We ran ωB97M-V//r2SCAN+rVV10 on the etch step (*Si)2(*SiF)GeF + F2(g) → (*Si)(*SiF)GeF2 + *SiF (F2 breaking the Ge-Si back bond; Ge in place of the reacting Si atom) on mono-F-terminated Si(100)-(2×1) (one F bonded to each dimer atom) (A = 1.18 nm² per surface cell) (remark: not checked against measurements) and found that its energy of reaction, separated reactants to product is -6.45 eV. We ran HSE06 on r2SCAN geometries on an O atom (bonded to 1 In and 3 Zn; 3.53 Å from the defect) at interstitial H (charge +1; as a hydroxyl; nearest metals Zn at 2.5 Å, Zn at 2.5 Å, In at 2.7 Å, In at 2.9 Å and Zn at 3.1 Å) in a-In-Zn-O (cation ratio In:Zn = 1:2) (remark: such values missed their lab check; a learned potential made the glass; includes a lasting rearrangement of the glass) and found that its C_Q(¹⁷O) is -3.54 MHz. When the gas-phase dissociation GaCl(NMe2)2⁺ → Ga(NMe2)2⁺ + Cl is calculated with ωB97M-V//ωB97X-D3(BJ) (remark: not checked against measurements), the D(0 K) is 2.96 eV. We ran ωB97M-V//PBE0-D3(BJ) on the gas-phase reaction Sn(NHMe)4 → Sn(NHMe)3 + NHMe (remark: not checked against measurements) and found that its ΔH_diss(298 K) of the bond is 268.4 kJ mol⁻¹, its Gibbs free energy of reaction at 298 K and 1 bar is 214 kJ mol⁻¹, its Gibbs free energy of reaction at 500 K and 1 bar is 176 kJ mol⁻¹ and its Gibbs free energy of reaction at 700 K and 1 bar is 138 kJ mol⁻¹. When perovskite BaTiO3:Al,Ta (1 Al_Ti + 1 Ta_Ti per 8 f.u.) (minimum-energy configuration among those sampled, fully optimized, Cm symmetry, a ≤ b ≤ c in pseudocubic notation) is calculated with PBEsol (remark: not checked against measurements; the cell is polar, so this may be a frozen ferroelectric's response; includes local shifts around the defects), the ionic polarisation using formal charges is 13.7 μC/cm2. When P on O's site in alpha-Al2O3 (R-3c) (net spin 1 μB at charge +4 and 0 μB at charge +3) is calculated with DD-r2SCAN (remark: it has rearranged away from the named sites; an unsure charge correction; such barriers missed their lab check, and real ones can be far lower), the electron capture barrier from Marcus theory (initial charge state +4) is 2.37 eV, the classical barrier for hole capture at charge state +3 (configuration-coordinate diagram) is 1.29 eV and the Eb (Marcus), hole capture, q = +3 is 0.72 eV. We ran PBEsol + Landauer transport on interstitial B at the Σ9 (221)[1-10] symmetric tilt grain boundary in CsCl-type RuAl (1.25 solute atoms per nm²) (remark: the same calculation in r2SCAN missed its lab check on pure metals' clean boundaries; may not be converged) and found that its impurity-induced excess boundary resistance (resistance × area) is 0.126 fΩ m², its specific resistance (resistance × area) is 0.945 fΩ m², its average electron reflection coefficient is 56.6 % and its specific Landauer conductance (per unit area) is 0.5985 ×10¹⁵ S/m². We ran ωB97M-V//ωB97X-D3(BJ) on bond cleavage in isolated TaCl3(OH)⁻ giving TaCl3 + OH⁻ (remark: not checked against measurements; spin-contaminated; a ground state's spin is unsure) and found that its D(0 K) is 4.76 eV. When gaseous TiI (name: titanium monoiodide) is calculated with CCSD(T)//ωB97X-D3(BJ) (remark: not checked against measurements), the adiabatic ionisation energy is 6.75 eV and the adiabatic electron affinity (AEA) is 1.45 eV. When the reaction Ru(chd)* + O* → Ru* + cyclo[CH(O)CH2CH2CHCHCH]* on Ru(0001) (chd: 1,3-cyclohexadiene) is calculated with harmonic transition-state theory on RPBE//rev-vdW-DF2, the 200 °C forward rate constant per site at unit coverages, log10(k/s⁻¹) is -17.1, the 300 °C forward rate constant per site at unit coverages, log10(k/s⁻¹) is -12.1, the 400 °C forward rate constant per site at unit coverages, log10(k/s⁻¹) is -8.5 and the log10(k_rev/s⁻¹) at 300 °C, per site at unit coverages is 0.1. When a Fe-on-Ga substitution in α-Ga2O3 (neutral charge state, spin magnetic moment 5 μB) is calculated with HSE06, the Fe–O distance to the 3 nearest O neighbors is 1.94 Å, the Fe–O bond-stretching stiffness for each of the 3 O atoms closest to Fe is 6.4 eV/Å², the iron–oxygen separation for the 4th to 6th closest neighbouring oxygen atoms is 2.10 Å and the Fe–O stretching force constant for the 4th to 6th nearest O atoms is 1.6 eV/Å². We ran HSE06 on Au on Hf's site in monoclinic HfO2 (P21/c) (charge +2, spin 1/2, about C1 symmetry, nucleus: O with 4 Hf at 2.15 to 2.24 Å, 2.52 Å from the atom with the most spin) and found that its integrated p spin density inside the atomic PAW sphere is 0.024 electrons.